| crystal | case | functional | rise of the Br (at 16.19 fs) [Å] | rise of the Br (at 33.79 fs) [Å] | rise of the Br (at 55.79 fs) [Å] | rise of the Br (at 82.19 fs) [Å] | rise of the Br (at 115.19 fs) [Å] |
|---|---|---|---|---|---|---|---|
| Si(111) with singly terminated top-layer atoms (0.9 per nm² carrying Br instead of H, any others keeping H) | recoil ejection of Br from the surface, kick along the outward normal to the Br atom, which has 1 Br-Si bond to the surface and is outermost, 1.15 nm² cell at 0 K, one trajectory after a recoil of 4.775 eV | r2SCAN molecular dynamics | 0.53 | 1.03 | 1.54 | 2.02 | 2.50 |